{"formula": "amorphous HfO2 at zero adsorbate coverage", "case": "reaction Hf* + WCl6(g) → [1 W in Hf's place, with 2 Cl adsorbed]* + HfCl4(g) at a top Hf atom (originally bonded to 5 O), cell area 1.19 nm²", "xc": "ωB97M-V//r2SCAN+rVV10", "remark": "not checked against measurements; one patch of a glass that a learned potential made", "reaction energy of the conversion [eV]": -3.90}
{"formula": "MgO (100) surface, no adsorbates", "case": "reaction Mg* + TaCl5(g) → [1 Ta in Mg's place, with 3 Cl adsorbed]* + MgCl2(g) at a top Mg atom (originally bonded to 5 O), cell area 1.41 nm²", "xc": "r2SCAN+rVV10", "remark": "not checked against measurements", "reaction energy of the conversion [eV]": -1.65}